Calculated properties

Q: What does r²SCAN give for the (001) surface of monoclinic AgCuTa₂O₆ [#12]?
A: The surface formation energy is 0.75 J m⁻².

Q: What does r²SCAN give for the (110) surface of tetragonal VAl₁₄ [#136]?
A: The surface formation energy is 1.01 J m⁻².

Task: estimate the r²SCAN result for the (0001) surface of rhombohedral Sc(SH)S [#160] (remark: may be polar).
Answer: surface formation energy 0.35 J m⁻²

Q: What does r²SCAN give for the (011) surface of Ta3NbNi2 [Fmm2] (no spin)?
A: The surface formation energy is 2.92 J m⁻².

Q: What does r²SCAN give for the (111) surface of cubic NbFe₂ [#227]?
A: The surface formation energy is 2.68 J m⁻².

When SiC (phase not stated) is measured, the mean surface energy is 2.8 J/m² (ceramic).
Task: estimate the r²SCAN result for the (0001) surface of 15R-SiC [R3m] (remark: may be polar).
Answer: surface formation energy 4.25 J m⁻²

Q: What does r²SCAN give for the (110) surface of tetragonal OsPt₃Si₂ [#115]?
A: The surface formation energy is 2.10 J m⁻².

Q: What does r²SCAN give for the (112̄3) surface of hexagonal Hf₂TaW₃ [#194]?
A: The surface formation energy is 2.99 J m⁻².